First-principles data

Compound, Symmetry, Functional, Result
Cd₂HgZn₃Se₆, #156, Stillinger-Weber (force field), lowest optical phonon at the zone centre (negative if imaginary) 27.44 cm⁻¹
Rb₃K₃OSe₂, #42, r2SCAN meta-GGA, lowest optical phonon at the zone centre (negative if imaginary) -28.65 cm⁻¹; mean electronic relative permittivity 3.703; long-wavelength refractive index (mean over directions) 1.924